Calculated properties

## insertion reaction Al(CH₃) + ClH₂Si–I → ClH₂Si–Al(CH₃)–I
MP2 (PySCF) results
precursor complex binding energy: 15.63 kJ mol⁻¹
barrier to insertion: 6.20 kJ mol⁻¹
net energy change from reactants to products: -191.51 kJ mol⁻¹

## insertion reaction AlH + H₃Si–I → H₃Si–AlH–I
CCSD(T) at the basis limit results
precursor complex binding energy: 19.12 kJ mol⁻¹
barrier to insertion: 24.54 kJ mol⁻¹
net energy change from reactants to products: -191.28 kJ mol⁻¹

## the insertion of AlH into H3Si-NHSiH3
MP2 (Psi4) results
precursor complex binding energy: 41.95 kJ mol⁻¹
barrier to insertion: 35.65 kJ mol⁻¹
net energy change from reactants to products: -172.48 kJ mol⁻¹

## insertion reaction AlF + H₃Ge–F → H₃Ge–AlF–F
OrbMol (a learned potential, on PBE0 structures) results
precursor complex binding energy: 28.31 kJ mol⁻¹
barrier to insertion: 19.73 kJ mol⁻¹
net energy change from reactants to products: -189.84 kJ mol⁻¹